Relaxed structures from a DFT study of Si on Ga's site at the As core of the perfect 60° dislocation in GaAs (F-43m)

They can include metastable forms and reference structures, such as a clean host or a free molecule. Learned potentials proposed many of the starting structures, and made any amorphous part.

The defect in the dipole's cell (As288Ga287Si, net moment 1 μB), relaxed in r2SCAN:
576
Lattice="18.9511 -19.7375 -0.8986 22.6495 19.7375 0.508 0 0 16.0337" pbc="T T T"
As 24.821 -0.433 -0.231
As 23.016 -3.71 0.007
Ga 18.341 -2.879 -0.006
Ga 25.323 -2.871 0.008
Ga 23.183 -6.173 0.138
As 16.104 -3.755 0.082
As 20.639 -16.855 0.208
Ga 23.014 -16.021 0.203
As 23.187 -13.557 0.234
As 25.607 -10.28 0.228
Ga 20.928 -9.452 0.22
As 20.874 -6.992 0.16
As 27.959 -6.923 0.204
Ga 16.273 -6.195 0.223
As 30.342 -3.437 0.182
Ga 16.12 -16.033 0.267
As 16.274 -13.579 0.326
Ga 25.553 -12.77 0.251
Ga 18.577 -12.739 0.265
As 18.623 -10.283 0.266
Ga 27.954 -9.441 0.27
Ga 30.302 -5.989 0.276
Ga 14.071 -9.486 0.386
As 14.017 -7.063 0.387
Ga 11.652 -2.985 0.443
As 11.137 -0.618 0.388
As 11.786 -10.292 0.511
Ga 32.88 -2.738 0.495
Ga 9.462 -6.38 0.649
As 7.157 -7.058 0.719
As 40.429 -0.432 0.662
As 33.513 -0.317 0.728
Ga 35.918 0.444 0.684
As 9.45 -3.966 0.805
As 36.462 2.87 0.836
Ga 5.188 -2.841 0.864
Ga 8.096 0.314 1.034
Ga 1.192 0.45 1.046
Ga 32.134 3.963 1.01
Ga 34.441 7.037 0.961
As 5.687 -0.43 1.068
As 8.815 2.715 1.147
As 32.129 6.355 1.063
As 29.897 3.112 1.159
Ga 27.56 7.075 1.25
Ga 29.813 10.266 1.165
Ga 11.361 3.444 1.273
As 11.314 5.995 1.253
Ga 13.652 6.922 1.331
As 13.659 9.442 1.278
As 27.52 9.497 1.262
Ga 25.335 13.592 1.341
Ga 25.448 3.74 1.413
As 18.408 6.152 1.411
As 25.313 6.187 1.356
Ga 20.714 6.983 1.407
As 20.673 9.445 1.379
Ga 16.004 10.271 1.351
Ga 22.976 10.283 1.354
As 23.033 12.741 1.384
As 16.067 12.759 1.356
Ga 18.426 13.559 1.398
As 25.527 16.044 1.435
As 14.446 -0.544 1.545
As 16.256 2.835 1.466
As 23.212 2.86 1.506
Ga 18.56 3.687 1.495
As 18.628 16.023 1.458
Ga 21 16.868 1.468
As 21.362 -0.441 1.748
Ga 16.678 0.389 1.667
Ga 23.619 0.419 1.731
As 28.274 -0.359 1.773
As 19.519 -3.716 2.022
Ga 21.797 -2.882 1.983
Ga 30.276 0.891 2.046
As 26.606 -3.658 2.056
Ga 14.95 -2.925 2.07
Ga 28.953 -2.769 2.117
Ga 19.53 -16.018 2.221
Ga 22.036 -12.732 2.239
As 22.092 -10.268 2.227
Ga 24.424 -9.456 2.223
As 17.423 -7.013 2.228
As 24.39 -6.98 2.158
Ga 19.702 -6.17 2.157
Ga 26.718 -6.137 2.184
As 17.198 -16.879 2.258
As 19.707 -13.561 2.262
Ga 15.179 -12.732 2.346
As 29.12 -10.322 2.293
Ga 17.484 -9.46 2.276
As 31.479 -6.889 2.31
As 15.2 -10.296 2.376
Ga 12.884 -6.278 2.41
As 12.769 -3.864 2.392
Ga 10.641 -9.539 2.539
Ga 33.856 -6.121 2.455
As 34.022 -3.639 2.505
As 10.626 -7.136 2.6
Ga 36.456 -2.861 2.569
As 36.978 -0.43 2.678
Ga 39.353 0.424 2.675
Ga 6.097 -6.225 2.754
Si 8.477 -3.109 2.814
Ga 32.571 0.721 2.774
As 6.218 -3.757 2.858
Ga 35.458 3.785 2.862
As 35.537 6.211 2.945
As 2.265 -0.406 3.045
As 33.169 3.081 2.982
As 9.025 -0.782 3.071
Ga 4.632 0.45 3.076
As 5.193 2.869 3.104
Ga 7.64 3.614 3.134
Ga 30.993 7.108 3.092
As 30.964 9.512 3.148
Ga 28.762 3.904 3.179
As 7.759 6.104 3.16
As 28.713 6.313 3.236
Ga 10.139 6.887 3.235
As 12.672 2.698 3.315
Ga 12.489 10.32 3.261
Ga 26.401 10.314 3.283
As 26.437 12.759 3.331
Ga 13.144 0.233 3.426
As 26.598 2.912 3.423
Ga 14.994 3.634 3.429
As 14.879 6.118 3.359
As 21.886 6.162 3.415
Ga 17.208 6.965 3.401
Ga 24.165 7.01 3.364
As 17.182 9.442 3.364
As 24.119 9.463 3.35
Ga 19.51 10.264 3.383
As 19.575 12.731 3.399
Ga 21.903 13.568 3.396
Ga 24.433 16.899 3.441
As 19.769 2.859 3.523
Ga 22.044 3.704 3.495
As 22.104 16.026 3.461
As 17.898 -0.445 3.718
Ga 20.16 0.412 3.712
Ga 27.045 0.493 3.726
As 24.82 -0.434 3.778
As 23.016 -3.71 4.016
Ga 18.34 -2.878 4.006
Ga 25.323 -2.871 4.017
Ga 23.183 -6.173 4.147
As 16.101 -3.752 4.096
As 20.639 -16.855 4.218
Ga 23.015 -16.021 4.215
As 23.187 -13.557 4.243
As 25.607 -10.28 4.237
Ga 20.927 -9.452 4.229
As 20.874 -6.992 4.17
As 27.959 -6.924 4.212
Ga 16.273 -6.194 4.232
As 30.342 -3.437 4.191
Ga 16.12 -16.033 4.276
As 16.274 -13.579 4.336
Ga 25.553 -12.77 4.259
Ga 18.577 -12.739 4.274
As 18.623 -10.283 4.275
Ga 27.954 -9.441 4.278
Ga 30.302 -5.99 4.284
Ga 14.07 -9.486 4.395
As 14.017 -7.062 4.401
Ga 11.669 -3.031 4.405
As 11.125 -0.673 4.379
As 11.785 -10.29 4.524
Ga 32.88 -2.738 4.503
Ga 9.464 -6.397 4.613
As 7.156 -7.06 4.743
As 9.464 -3.986 4.719
As 40.429 -0.431 4.671
As 33.514 -0.317 4.737
Ga 35.918 0.444 4.693
As 36.462 2.87 4.846
Ga 5.183 -2.834 4.904
Ga 32.134 3.963 5.019
Ga 34.441 7.038 4.972
As 5.699 -0.425 5.081
Ga 8.119 0.313 5.085
Ga 1.192 0.45 5.058
As 8.82 2.722 5.13
As 32.129 6.355 5.073
As 29.897 3.113 5.168
Ga 29.812 10.264 5.176
Ga 11.365 3.449 5.28
As 11.315 5.997 5.26
Ga 13.654 6.922 5.34
Ga 27.559 7.074 5.257
As 13.659 9.443 5.285
As 27.519 9.496 5.272
Ga 25.448 3.739 5.422
As 18.407 6.151 5.419
As 25.312 6.187 5.364
Ga 20.714 6.982 5.415
As 20.672 9.445 5.387
Ga 16.004 10.271 5.359
Ga 22.976 10.283 5.362
As 23.033 12.741 5.389
As 16.067 12.759 5.363
Ga 18.426 13.559 5.407
Ga 25.335 13.592 5.353
As 25.523 16.045 5.418
As 16.255 2.835 5.476
As 23.212 2.859 5.514
Ga 18.56 3.686 5.503
As 18.628 16.023 5.466
Ga 21 16.869 5.476
As 14.434 -0.541 5.555
Ga 16.672 0.388 5.672
Ga 23.619 0.418 5.74
As 21.362 -0.442 5.756
As 28.274 -0.359 5.781
As 19.518 -3.716 6.032
Ga 21.796 -2.882 5.992
As 26.606 -3.658 6.065
Ga 14.922 -2.927 6.075
Ga 28.953 -2.769 6.126
Ga 30.276 0.891 6.054
Ga 19.531 -16.019 6.231
Ga 22.036 -12.732 6.248
As 22.092 -10.268 6.236
Ga 24.424 -9.456 6.231
As 17.42 -7.012 6.237
As 24.39 -6.98 6.167
Ga 19.7 -6.171 6.166
Ga 26.718 -6.137 6.192
As 17.198 -16.879 6.268
As 19.707 -13.561 6.271
As 29.12 -10.321 6.301
Ga 17.483 -9.459 6.285
As 31.479 -6.888 6.318
Ga 15.178 -12.73 6.355
As 15.198 -10.295 6.386
Ga 12.874 -6.272 6.42
As 12.736 -3.86 6.408
Ga 10.633 -9.515 6.544
Ga 33.857 -6.121 6.463
As 34.023 -3.638 6.513
As 10.608 -7.108 6.603
Ga 36.456 -2.861 6.578
As 36.978 -0.429 6.687
Ga 39.353 0.424 6.684
Ga 6.068 -6.214 6.772
Ga 8.441 -3.075 6.815
Ga 32.571 0.721 6.783
As 6.154 -3.781 6.872
Ga 35.458 3.786 6.871
As 33.168 3.081 6.991
As 35.537 6.211 6.955
As 9.051 -0.724 7.105
As 2.272 -0.409 7.053
Ga 4.641 0.447 7.093
As 5.199 2.867 7.113
Ga 7.65 3.607 7.139
Ga 30.993 7.111 7.101
Ga 28.762 3.905 7.187
As 7.762 6.1 7.164
As 28.714 6.315 7.245
Ga 10.14 6.888 7.243
As 30.963 9.515 7.159
As 12.674 2.708 7.324
Ga 12.49 10.32 7.269
Ga 26.391 10.304 7.293
As 26.423 12.742 7.341
Ga 13.156 0.244 7.449
As 26.598 2.912 7.431
Ga 14.995 3.64 7.438
As 14.881 6.123 7.367
As 21.883 6.158 7.423
Ga 17.21 6.967 7.41
Ga 24.161 7.005 7.373
As 17.183 9.444 7.372
As 24.112 9.455 7.359
Ga 19.512 10.265 7.391
As 19.577 12.731 7.407
Ga 21.904 13.568 7.404
Ga 24.446 16.896 7.446
As 19.767 2.857 7.532
Ga 22.042 3.701 7.503
As 22.111 16.026 7.465
As 17.893 -0.445 7.725
Ga 20.157 0.41 7.719
Ga 27.045 0.493 7.734
As 24.82 -0.434 7.786
As 23.014 -3.711 8.025
Ga 18.329 -2.878 8.01
Ga 25.322 -2.871 8.026
As 16.089 -3.751 8.099
As 20.643 -16.857 8.225
Ga 23.019 -16.022 8.223
As 25.609 -10.281 8.244
Ga 20.927 -9.452 8.238
As 20.873 -6.991 8.179
As 27.96 -6.923 8.221
Ga 16.265 -6.192 8.239
Ga 23.182 -6.174 8.156
As 30.343 -3.437 8.199
Ga 16.119 -16.032 8.285
As 16.274 -13.578 8.346
As 23.188 -13.558 8.251
Ga 25.554 -12.772 8.264
Ga 18.577 -12.738 8.283
As 18.621 -10.283 8.284
Ga 27.954 -9.441 8.286
Ga 30.303 -5.989 8.293
Ga 14.066 -9.481 8.404
As 14.009 -7.058 8.41
Ga 11.644 -3.015 8.438
As 11.142 -0.643 8.401
As 11.779 -10.28 8.527
Ga 32.882 -2.738 8.512
Ga 9.469 -6.372 8.643
As 7.16 -7.053 8.747
As 40.432 -0.433 8.678
As 33.514 -0.317 8.746
Ga 35.918 0.445 8.702
As 9.472 -3.989 8.759
Ga 5.166 -2.849 8.904
As 36.461 2.871 8.855
Ga 32.133 3.965 9.027
Ga 34.438 7.047 8.978
As 5.709 -0.437 9.09
Ga 8.129 0.339 9.088
Ga 1.196 0.446 9.065
As 32.128 6.356 9.081
As 8.822 2.743 9.152
As 29.897 3.113 9.176
Ga 29.81 10.275 9.185
Ga 11.362 3.456 9.289
As 11.317 6.003 9.269
Ga 13.654 6.926 9.348
Ga 27.559 7.075 9.266
As 13.66 9.445 9.294
As 27.519 9.496 9.281
Ga 25.448 3.739 9.43
As 18.407 6.152 9.427
As 25.312 6.186 9.373
Ga 20.713 6.982 9.423
As 20.67 9.444 9.395
Ga 16.005 10.273 9.368
Ga 22.973 10.281 9.371
As 23.028 12.739 9.399
As 16.068 12.76 9.372
Ga 18.428 13.559 9.414
Ga 25.329 13.591 9.362
As 25.505 16.043 9.439
As 16.256 2.837 9.484
As 23.211 2.858 9.523
Ga 18.559 3.687 9.512
As 18.632 16.023 9.473
Ga 21.004 16.867 9.482
As 14.446 -0.539 9.568
Ga 16.678 0.391 9.685
Ga 23.618 0.418 9.747
As 21.36 -0.442 9.764
As 28.274 -0.358 9.79
As 19.511 -3.716 10.038
Ga 21.791 -2.883 9.998
As 26.606 -3.658 10.073
Ga 14.93 -2.925 10.091
Ga 28.954 -2.768 10.134
Ga 30.276 0.892 10.062
Ga 19.533 -16.021 10.237
As 22.093 -10.269 10.244
Ga 24.425 -9.458 10.239
As 17.416 -7.01 10.245
As 24.391 -6.982 10.175
Ga 19.696 -6.17 10.174
Ga 26.718 -6.138 10.2
As 17.199 -16.881 10.274
As 19.708 -13.563 10.278
Ga 22.038 -12.733 10.256
As 29.121 -10.319 10.31
Ga 17.48 -9.457 10.293
As 31.48 -6.887 10.327
Ga 15.176 -12.727 10.364
As 15.194 -10.291 10.395
Ga 12.869 -6.263 10.432
As 12.747 -3.85 10.421
Ga 33.858 -6.12 10.472
As 34.026 -3.638 10.522
Ga 10.635 -9.52 10.559
As 10.611 -7.119 10.62
Ga 36.461 -2.862 10.586
As 36.98 -0.43 10.694
Ga 39.354 0.422 10.691
Ga 6.069 -6.209 10.774
Ga 8.459 -3.091 10.818
Ga 32.571 0.722 10.791
As 6.161 -3.778 10.874
Ga 35.456 3.792 10.879
As 33.168 3.082 10.999
As 35.533 6.218 10.962
As 9.051 -0.727 11.107
As 2.272 -0.411 11.062
Ga 4.644 0.443 11.091
As 5.202 2.866 11.122
Ga 30.992 7.112 11.109
Ga 7.649 3.622 11.152
Ga 28.762 3.905 11.196
As 7.761 6.111 11.177
As 30.963 9.516 11.166
As 12.673 2.71 11.33
As 28.713 6.314 11.253
Ga 10.14 6.892 11.252
Ga 12.491 10.322 11.278
Ga 26.39 10.305 11.3
As 26.423 12.742 11.348
Ga 13.148 0.245 11.449
As 26.598 2.912 11.44
Ga 14.994 3.64 11.446
As 14.881 6.124 11.376
As 21.883 6.159 11.432
Ga 17.209 6.968 11.418
Ga 24.161 7.005 11.381
As 17.182 9.444 11.381
As 24.112 9.455 11.367
Ga 19.51 10.265 11.4
As 19.574 12.73 11.416
Ga 21.901 13.566 11.413
As 19.768 2.857 11.54
Ga 22.042 3.702 11.512
As 22.102 16.025 11.479
Ga 24.432 16.895 11.46
As 17.897 -0.445 11.735
Ga 20.16 0.41 11.729
Ga 27.045 0.493 11.742
As 24.82 -0.434 11.794
As 23.014 -3.711 12.031
Ga 18.332 -2.878 12.024
Ga 25.322 -2.871 12.033
As 16.091 -3.75 12.116
As 20.642 -16.858 12.233
Ga 23.019 -16.022 12.228
Ga 20.927 -9.452 12.245
As 20.873 -6.992 12.185
As 27.96 -6.923 12.23
Ga 23.182 -6.174 12.163
As 30.343 -3.437 12.207
Ga 16.12 -16.033 12.291
As 23.188 -13.558 12.26
Ga 25.554 -12.772 12.278
Ga 18.577 -12.738 12.289
As 18.622 -10.283 12.29
As 25.608 -10.281 12.255
Ga 27.954 -9.441 12.296
Ga 16.265 -6.191 12.25
Ga 30.302 -5.989 12.301
As 16.274 -13.579 12.351
Ga 14.064 -9.476 12.415
As 14.007 -7.052 12.421
Ga 11.644 -3.011 12.446
As 11.138 -0.638 12.409
As 11.779 -10.279 12.545
Ga 32.882 -2.738 12.519
Ga 9.47 -6.367 12.652
As 40.43 -0.433 12.687
Ga 35.919 0.445 12.708
As 7.161 -7.053 12.75
As 9.472 -3.985 12.79
As 33.514 -0.317 12.753
Ga 5.167 -2.851 12.897
As 36.461 2.871 12.86
Ga 32.134 3.965 13.036
Ga 34.438 7.048 12.991
As 5.707 -0.437 13.096
Ga 8.125 0.341 13.077
Ga 1.194 0.446 13.07
As 32.128 6.357 13.089
As 8.82 2.744 13.161
As 29.897 3.114 13.185
Ga 29.81 10.276 13.191
Ga 11.361 3.455 13.295
As 11.317 6.003 13.277
Ga 27.559 7.075 13.274
As 13.66 9.445 13.303
As 27.519 9.496 13.288
Ga 25.448 3.739 13.438
As 18.407 6.152 13.436
As 25.312 6.186 13.381
Ga 13.654 6.926 13.356
Ga 20.713 6.982 13.432
As 20.671 9.444 13.404
Ga 16.005 10.273 13.377
Ga 22.973 10.281 13.379
As 23.028 12.739 13.408
As 16.068 12.76 13.381
Ga 18.427 13.559 13.424
Ga 25.329 13.591 13.367
As 25.507 16.043 13.448
As 16.255 2.836 13.492
As 23.212 2.859 13.531
Ga 18.559 3.687 13.52
As 18.632 16.023 13.485
Ga 21.005 16.867 13.497
As 14.445 -0.54 13.571
Ga 16.677 0.389 13.693
As 21.362 -0.442 13.773
As 28.273 -0.358 13.798
Ga 23.619 0.418 13.756
As 19.52 -3.717 14.046
Ga 21.797 -2.882 14.006
As 26.605 -3.658 14.081
Ga 14.924 -2.923 14.106
Ga 28.953 -2.768 14.142
Ga 30.275 0.892 14.07
Ga 19.531 -16.019 14.244
Ga 24.424 -9.455 14.248
As 24.39 -6.98 14.183
Ga 19.7 -6.171 14.182
Ga 26.718 -6.137 14.209
As 17.198 -16.88 14.282
As 19.707 -13.561 14.286
Ga 22.037 -12.732 14.264
As 22.092 -10.268 14.252
As 29.12 -10.322 14.319
Ga 17.483 -9.46 14.3
As 17.421 -7.013 14.251
As 31.479 -6.888 14.336
Ga 15.178 -12.731 14.37
As 15.199 -10.295 14.399
Ga 12.869 -6.257 14.445
As 12.732 -3.843 14.442
Ga 33.857 -6.121 14.48
As 34.023 -3.638 14.53
Ga 10.633 -9.51 14.575
As 10.607 -7.102 14.639
Ga 36.456 -2.861 14.594
As 36.978 -0.429 14.702
Ga 39.353 0.424 14.7
Ga 6.069 -6.212 14.773
Ga 8.448 -3.069 14.829
Ga 32.571 0.721 14.799
As 6.16 -3.779 14.876
Ga 35.458 3.785 14.886
As 33.168 3.081 15.007
As 35.537 6.21 14.968
As 9.06 -0.716 15.103
As 2.267 -0.409 15.07
Ga 4.634 0.447 15.087
As 5.198 2.866 15.13
Ga 30.994 7.112 15.117
Ga 7.648 3.607 15.166
Ga 28.762 3.906 15.205
As 7.761 6.1 15.19
As 30.964 9.516 15.172
As 12.674 2.71 15.337
As 28.714 6.316 15.262
Ga 10.139 6.888 15.261
Ga 12.49 10.32 15.287
Ga 26.392 10.305 15.307
As 26.598 2.913 15.448
As 14.881 6.123 15.384
As 21.883 6.159 15.44
Ga 17.21 6.968 15.427
Ga 24.162 7.005 15.389
As 17.183 9.444 15.39
As 24.112 9.456 15.375
Ga 19.511 10.265 15.409
As 19.577 12.731 15.426
As 26.424 12.743 15.354
Ga 21.904 13.568 15.423
Ga 13.155 0.247 15.452
As 19.768 2.857 15.548
Ga 14.995 3.641 15.454
Ga 22.043 3.702 15.52
As 22.113 16.026 15.492
Ga 24.448 16.894 15.474
As 17.898 -0.446 15.744
Ga 20.16 0.41 15.737
Ga 27.045 0.494 15.751
